Computed values

[RPBE//r²SCAN+rVV10] amorphous SiO₂ with a free OH coverage of 1.4 per nm², ligand transfer O* + COCl2 → O-COCl* + Cl*, which hands Cl to a top Si atom (originally bonded to 4 O), 1.45 nm² supercell (remark: not checked against measurements; one patch of a glass that a learned potential made; the site is in a strained three-membered ring; the surface is metastable, as it has a lower form): Ea from the adsorbed state = 1.57 eV, transition-state energy vs. reactants at infinite separation = 1.94 eV, activation energy of the reverse reaction = 2.34 eV, highest overall barrier between any state and a later state on the energy profile = 1.94 eV